First-principles data

Q: What does DFT-PBEsol give for FeB-type titanium monosilicide (+3% biaxial strain parallel to (010), zero out-of-plane strain)?
A: The mean density of states in a window of roughly ±0.2 eV centred on EF is 0.361 states/eV per atom and the mean in-plane stress (negative in compression) is 9.325 GPa.